Calculations on randomly placed Al vacancies in Ni5Al3 (Cmmm) (6.2 per 100 lattice sites, or 17% of the Al sites, begun with parallel moments) with DFT-PBEsol yield a minimum Al–Al nearest-neighbor distance of 2.67 Å, a minimum Al–Ni nearest-neighbor distance of 2.29 Å and a minimum Ni–Ni nearest-neighbor distance of 2.31 Å.
With DFT-PBEsol, we obtain for aluminum atoms randomly occupying silicon lattice sites in orthorhombic titanium disilicide (TiSi2) (Fddd, #70) (11.9 per 100 lattice sites, or 18% of the Si sites) a minimum Al–Al nearest-neighbor distance of 2.61 Å, a minimum Al–Ti nearest-neighbor distance of 2.55 Å, a minimum Al–Si nearest-neighbor distance of 2.52 Å, a minimum Ti–Ti nearest-neighbor distance of 3.01 Å, a minimum Ti–Si nearest-neighbor distance of 2.48 Å and a minimum Si–Si nearest-neighbor distance of 2.48 Å.